{"formula": "TlMnF6", "sg": "R-3", "xc": "PBEsol+SOC", "net magnetic moment μ [Bohr magnetons per atom]": 0.40}
{"formula": "CoPtAl2", "sg": "P21", "case": "under uniaxial strain of -1.5% in the [100] direction", "xc": "PBEsol", "net magnetic moment μ [Bohr magnetons per atom]": 0.14}
{"formula": "CeCoSb2", "sg": "P4/nmm", "case": "(110) biaxial strain, ε = +1.6%", "xc": "PET-OMat-S (machine-learned potential)", "cell volume per atom [Å³/atom]": 23.4}
{"formula": "C10H6Br2N2O4", "sg": "P-1", "xc": "r²SCAN", "calculated band-gap energy [eV]": 1.52}
{"formula": "MgVI4", "sg": "P2/m", "xc": "LDA", "remark": "doubtful: it includes the strain energy of another functional's geometry", "E_f [eV per atom]": -1.05}
{"formula": "Hf6SnSi", "sg": "Pm-3", "xc": "PET-OMAD-S (machine-learned potential)", "longitudinal sound speed in the polycrystalline material [km s⁻¹]": 3.740, "isotropic aggregate VS [km s⁻¹]": 1.936, "θD from the mean sound velocity [K]": 237.6}
{"formula": "Mg5S3Se2", "sg": "Immm", "xc": "PBE0", "calculated lowest direct bandgap [eV]": 3.603}
{"formula": "Pb3Sn2CdS6", "sg": "C2/m", "xc": "HSE06", "me* [m_0]": 0.17}
{"formula": "dolomite-type MgCdC2O6", "sg": "R-3", "case": "-4.5% uniaxial strain along [11-20]", "xc": "B1WC", "calculated lowest direct bandgap [eV]": 6.207}
{"formula": "AgZnNbO4", "sg": "I-4", "xc": "DSH", "calculated band-gap energy [eV]": 5.25}
{"formula": "MoBr4", "sg": "C2/m", "xc": "rVV10", "net magnetic moment μ [Bohr magnetons per atom]": 0.20}
{"formula": "Al2Se3", "sg": "Pna21", "case": "under uniaxial strain of +1.6% in the [100] direction", "xc": "GW (G₀W₀@r²SCAN)", "calculated band-gap energy [eV]": 2.06, "experiment": "unstrained Al2Se3 (defect wurtzite, P63mc): band gap 3.1 eV (300 K)"}
{"formula": "ErTiSi", "sg": "P4/nmm", "case": "(110) biaxial strain, ε = +1.6%", "xc": "r²SCAN", "remark": "doubtful: the cells may be in different spin or electronic states, so their differences needn't come from the stated change", "net magnetic moment μ [Bohr magnetons per atom]": 1.37}
{"formula": "K2PtC6N6", "sg": "P-31m", "xc": "GW (G₀W₀@HSE06)", "calculated band-gap energy [eV]": 9.76}
{"formula": "NbMo2C2", "sg": "R-3m", "xc": "r²SCAN", "ρ [g/cc]": 8.548, "mean distance to the closest neighbouring atom [Å]": 2.134, "lattice constant a [Å]": 3.064, "lattice constant c [Å]": 22.14, "average of the 6 shortest interatomic distances from the Nb site [Å]": 2.228}
{"formula": "BaPbBr", "sg": "R-3m", "xc": "SevenNet-0+D3(BJ) (machine-learned potential)", "remark": "without LO-TO splitting", "highest phonon wavenumber at q = 0 (without LO–TO splitting) [1/cm]": 118}
{"formula": "FeGa", "sg": "Pm-3m", "xc": "r²SCAN", "mean distance to the closest neighbouring atom [Å]": 2.542, "lattice constant a [Å]": 2.936, "average of the 8 shortest interatomic distances from the Fe site [Å]": 2.542}
{"formula": "Mg5CoS6", "sg": "C2/m", "xc": "LDA", "calculated band-gap energy [eV]": 0.00}
{"formula": "Co8Ni", "sg": "I4/mmm", "xc": "HSE06", "E_f [eV per atom]": -0.16}
{"formula": "Na3TaSe3Te", "sg": "Cmc21", "xc": "r²SCAN", "me* [m_0]": 1.10}
{"formula": "NiSn2", "sg": "Fmmm", "xc": "PBEsol", "average DOS within approximately ±0.4 eV of the Fermi level [states/eV per atom]": 0.463}
{"formula": "SiO2", "sg": "I41/amd", "case": "+1% uniaxial strain along [100], other dimensions held", "xc": "PBEsol", "calculated band-gap energy [eV]": 5.69, "experiment": "unstrained SiO2 (phase not stated): band gap 9.0 eV (indirect)"}
{"formula": "CoRu2Ni3Si6", "sg": "P4mm", "xc": "MACE-MPA-0 (machine-learned potential)", "Voigt–Reuss–Hill shear modulus [GPa]": 68.94, "Young's modulus E in the Hill approximation [GPa]": 182.6, "C11 [GPa]": 215.4, "C12 [GPa]": 184.8, "C13 [GPa]": 108.9, "C33 [GPa]": 326.0}
{"formula": "BaPb4Se5", "sg": "Immm", "xc": "sX-LDA", "calculated band-gap energy [eV]": 1.28}
{"formula": "weberite-type La3NbO7", "sg": "Pnma", "case": "(100) biaxial strain, ε = +2.4%", "xc": "GW (G₀W₀@r²SCAN)", "calculated lowest direct bandgap [eV]": 4.822}
{"formula": "FrKLuAgCl6", "sg": "F-43m", "xc": "PBEsol", "cell volume per atom [Å³/atom]": 28.6}
{"formula": "InAl3Se2Te4", "sg": "Imm2", "xc": "LDA", "remark": "doubtful: it includes the strain energy of another functional's geometry", "E_f [eV per atom]": -0.22}
{"formula": "Ruddlesden–Popper La3Co2O7", "xc": "MACE-MPA-0 (machine-learned potential)", "C44 [GPa]": 60.95, "Poisson's ratio (Voigt–Reuss–Hill average)": 0.320, "longitudinal sound speed in the polycrystalline material [km s⁻¹]": 5.409, "isotropic aggregate VS [km s⁻¹]": 2.786, "θD from the mean sound velocity [K]": 396.3}
{"formula": "NiPdIn2", "sg": "Pmm2", "case": "(001) biaxial strain, ε = +1%", "xc": "GAM", "average DOS within approximately ±0.4 eV of the Fermi level [states/eV per atom]": 0.452, "strain-induced change in total energy [meV per atom]": 2.059, "average of the two in-plane principal stresses (tension taken as positive) [GPa]": 2.009}
{"formula": "C6H16CoN10O8", "sg": "P-1", "case": "(001) biaxial strain, ε = +1.2%", "xc": "rVV10", "calculated band-gap energy [eV]": 0.92}
{"formula": "Ta3CrAl2C2", "sg": "P3m1", "case": "(0001) biaxial strain, ε = +2%", "xc": "PBEsol+DMFT", "largest paramagnetic-state d-shell local moment at long times [Bohr magnetons]": 0.429, "maximum instantaneous local moment of a d shell [Bohr magnetons]": 2.015, "m*/m_band": 1.204}
{"formula": "IrCu6", "sg": "R-3m", "case": "under uniaxial strain of -0.5% in the [0001] direction", "xc": "PET-MAD-S 1.6 (machine-learned potential)", "cell volume per atom [Å³/atom]": 12.0}